## Ni3Rh3Ga2 in No. 47
r2SCAN results
Ni 3d orbital occupancy per atom: 8.7
nickel 3d band centre (filled states only, Fermi level at zero): -1.95 eV
Rh 4d orbital occupancy per atom: 8.4
rhodium 4d band centre (filled states only, Fermi level at zero): -2.82 eV
Ga 4s orbital occupancy per atom: 1.1
gallium 4s band centre (filled states only, Fermi level at zero): -7.65 eV

## Ba4MgSb3O12 in Im-3m
r2SCAN results
CIELAB lightness L*: 33
a* (CIELAB colour): -2
color parameter b*: -8
chroma (C*_ab): 8